BEEF-vdW run on tetragonal CoNiCu [#99] finished: energy of formation = 0.09 eV per atom